Q: What does harmonic transition-state theory on r2SCAN+rVV10//rev-vdW-DF2 give for CH3Br* → CH3* + Br* on the Si-terminated (10-11) surface of hexagonal MoSi2 (remark: the same calculation in rev-vdW-DF2 missed its lab check on barriers; the surface itself rearranges)?
A: The log10 of the reverse rate constant in s⁻¹ at 300 °C, per site at unit coverages is -12.6.

Task: estimate the harmonic transition-state theory on RPBE//rev-vdW-DF2 result for H atom transfer from adsorbed SiH3Cl to the Si-terminated NiSi2(111) surface, leaving SiH2Cl*.
Answer: log10 of the reverse rate constant in s⁻¹ at 300 °C, per site at unit coverages 2.0 and log10 of the reactive sticking coefficient at 300 °C -9.8

Task: estimate the harmonic transition-state theory on RPBE//rev-vdW-DF2 result for the reaction chain-C6* → 2 CCC* on Si-terminated tetragonal WSi2(112) (chain-C6: a chain of bare carbon atoms) (remark: the surface itself rearranges).
Answer: log10 of the reverse rate constant in s⁻¹ at 300 °C, per site at unit coverages -6.2

Task: estimate the harmonic transition-state theory on optB88-vdW//rev-vdW-DF2 result for the reaction Zn(C2H5)2* + MoF5* → Zn(C2H5)2F* + MoF4* on Mo(110) (remark: the same calculation in rev-vdW-DF2 missed its lab check on barriers; a bond is so stretched that an adsorbate may be little more than its pieces; no saddle, as the path falls straight to the products).
Answer: log10 of the reverse rate constant in s⁻¹ at 300 °C, per site at unit coverages 8.9

Q: What does harmonic transition-state theory on r2SCAN+rVV10//rev-vdW-DF2 give for I atom transfer from adsorbed SiIOCH3 to the Si-terminated NbSi2(10-12) surface, leaving SiOCH3* (remark: the same calculation in rev-vdW-DF2 missed its lab check on barriers)?
A: The log10 of the reverse rate constant in s⁻¹ at 300 °C, per site at unit coverages is 3.4.

Q: What does harmonic transition-state theory on rev-vdW-DF2 give for the reaction Al(C2H5)2* + TaBr5* → Al(C2H5)2Br* + TaBr4* on the Al-terminated Al3Ta(110) surface (remark: this method missed its lab check on barriers)?
A: The log10 of the reverse rate constant in s⁻¹ at 300 °C, per site at unit coverages is -0.9.

Q: What does harmonic transition-state theory on optB88-vdW//rev-vdW-DF2 give for the reaction Ru(acac)* → Ru* + acac* on Ru(10-11) (acac: acetylacetonate) (remark: the same calculation in rev-vdW-DF2 missed its lab check on barriers; the barrier may be too low, as DFT didn't follow the whole path)?
A: The log10 of the reverse rate constant in s⁻¹ at 300 °C, per site at unit coverages is 5.7.

Task: estimate the harmonic transition-state theory on rev-vdW-DF2 result for the elementary step SiH2Cl* + * → SiHCl* + H* on Rh(211) (remark: this method missed its lab check on barriers).
Answer: log10 of the reverse rate constant in s⁻¹ at 300 °C, per site at unit coverages 8.9

Task: estimate the harmonic transition-state theory on RPBE//rev-vdW-DF2 result for the reaction Ti(N(CH3)2)3(Cp)* → Ti(CH3NCH2)(N(CH3)2)2(Cp)* + H* on Si-terminated C54-TiSi2(111) (remark: the barrier may be too low, as DFT didn't follow the whole path).
Answer: log10 of the reverse rate constant in s⁻¹ at 300 °C, per site at unit coverages 5.1 and log10 of the reactive sticking coefficient at 300 °C -23.1

Q: What does harmonic transition-state theory on RPBE//rev-vdW-DF2 give for the reaction CH3O* → HCHO* + H* on Si-terminated TaSi2(10-12) (remark: the surface itself rearranges)?
A: The log10 of the reverse rate constant in s⁻¹ at 300 °C, per site at unit coverages is 3.6.

Task: estimate the harmonic transition-state theory on RPBE//rev-vdW-DF2 result for O2* → 2 O* on O-precovered Ir(111) (9.7 O/nm²) (A = 1.03 nm²) (remark: the barrier may be too high, as the path starts above the reactants' lowest state; the layer rearranges into a higher form than its reference, and a lower one may exist; the search may have missed a lower arrangement of the layer).
Answer: log10 of the reverse rate constant in s⁻¹ at 300 °C, per site at unit coverages 2.5

Task: estimate the harmonic transition-state theory on rev-vdW-DF2 result for *AlH2 + *CuCl → *AlH2Cl + *Cu on Al-terminated θ-phase CuAl2(001) (remark: this method missed its lab check on barriers; the surface itself rearranges; the saddle is only one stage's, and another may be higher; DFT didn't follow the whole path).
Answer: log10 of the reverse rate constant in s⁻¹ at 300 °C, per site at unit coverages 9.9

Task: estimate the harmonic transition-state theory on r2SCAN+rVV10//rev-vdW-DF2 result for H atom transfer from adsorbed CH3NH2 to the Al-terminated Al3Ti(110) surface, leaving CH2NH2* (remark: the same calculation in rev-vdW-DF2 missed its lab check on barriers; a lower minimum than the products' lies just after the saddle).
Answer: log10 of the reverse rate constant in s⁻¹ at 300 °C, per site at unit coverages 1.9

Task: estimate the harmonic transition-state theory on RPBE//rev-vdW-DF2 result for the dissociation of adsorbed SiH4 into adsorbed SiH3 and H on Ni/Si-terminated NiSi(111) at a preadsorbed Si coverage of 2.6 nm⁻² (A = 1.16 nm²).
Answer: log10 of the reverse rate constant in s⁻¹ at 300 °C, per site at unit coverages 1.8 and log10 of the reactive sticking coefficient at 300 °C -8.0

Q: What does harmonic transition-state theory on rev-vdW-DF2 give for the reaction Mo((CH3)3CNH2)((CH3)3CN)N* → Mo((CH3)3CN)N* + (CH3)3CNH2* on Mo/N-terminated β-Mo2N(001) (remark: this method missed its lab check on barriers; the program warned about an electronic state)?
A: The log10 of the reverse rate constant in s⁻¹ at 300 °C, per site at unit coverages is 4.8.

Task: estimate the harmonic transition-state theory on r2SCAN+rVV10//rev-vdW-DF2 result for the reaction AlFI2* → AlFI* + I* on Al/Co-terminated CoAl(110) (remark: the same calculation in rev-vdW-DF2 missed its lab check on barriers; a bond is so stretched that an adsorbate may be little more than its pieces; the slab's lower magnetic state isn't used).
Answer: log10 of the reverse rate constant in s⁻¹ at 300 °C, per site at unit coverages 5.8